According to r2SCAN+rVV10, the (010) surface of Na2YbCdSb2 (No. 26) (Na-terminated, with Na beneath and, on the other side, Sb-terminated, with Na beneath) has a mean surface energy of 0.64 J/m² and a mean tensile surface stress averaged over directions of 0.6 N/m.
At the r2SCAN+rVV10 with HSE06 band edges level, Bi on Se's site in rhombohedral Bi2Se3 (R-3m) (site 6c at 0 0 0.21, in the growth that favours it most) shows a formation energy with Fermi level at valence band top (charge -1) of 1.09 eV.
According to r²SCAN, the (10-11) surface of Ba2H3Br (P-3m1) (ending in half a plane of H over H and Ba, from the bulk band edges) has an electron affinity of 1.45 eV.
According to r2SCAN with HSE06 band edges, Ti on Nb's site in monoclinic AlNbO4 (C2/m) has a unpaired electrons (charge +2) of 1, a unpaired electrons (charge +1) of 0.00, a unpaired electrons (charge 0) of 1 and a unpaired electrons (charge -1) of 0.00.
At the r²SCAN level, the (10-11) surface of LaCrGe3 (P63/mmc) (ending in 2 Ge over Cr) shows a work function of 4.80 eV.
At the r²SCAN level, neutral V_Zn in Ca2CuZn2P3 (No. 194) (Zn-rich) shows a defect formation energy of 0.79 eV.
According to HSE06, NaMg2(SO3)2(OH)·H2O (No. 2) has a calculated layer band gap of 5.46 eV.
According to r2SCAN+rVV10, LuScS2Cl2 (No. 25) has a layer spacing in the crystal of 7.41 Å and a shortest contact between layers of 3.69 Å.
At the r2SCAN with HSE06 band edges level, Ho_Sr in Ba3SrZn2W2O12 (No. 160) (remark: further charges may be stable; 4f levels left out) shows a transition level above valence band (+1/0) of 3.69 eV and a transition level below conduction band (+1/0) of 0.80 eV.
According to r²SCAN, the (100) surface of NiPd5 (No. 123) (terminated by a half layer of Pd, with NiPd2 beneath) has a tensile surface stress averaged over directions of 1.0 N/m.
At the r²SCAN level, the (31-2) surface of BaSr4O5 (No. 12) (BaSr4O5-terminated, with BaSr4O5 beneath, from the bulk band edges) shows an ionization potential of 3.84 eV.
At the HSE06 level, the (010) surface of Li5NbO5 (No. 12) (Li5NbO5-terminated, with Li5NbO5 beneath, from the bulk band edges) shows an electron affinity of 1.86 eV.
At the r²SCAN level, the (001) surface of Ag2Al2TeS3 (No. 5) (Ag-terminated, with Te beneath, from the bulk band edges) shows an ionization potential of 5.81 eV.
According to RPA+ on r2SCAN's orbitals, diffusion of interstitial cobalt in zinc-blende BN (q = +1, unpaired electrons: 2) (remark: this method missed its lab check) has a migration barrier (in all three dimensions) of 1.30 eV.
At the r2SCAN+rVV10 with HSE06 band edges level, O on Te's site in wurtzite MgTe (P63mc) shows a unpaired electrons (charge +1) of 1, a unpaired electrons (charge 0) of 0.00 and a unpaired electrons (charge -1) of 1.
According to r2SCAN+rVV10, NbS2 (No. 63) has a layer thickness between outermost nuclei of 3.12 Å, a layer strain when freed of 0.0 %, a layer spacing in the crystal of 6.07 Å and a shortest contact between layers of 3.52 Å.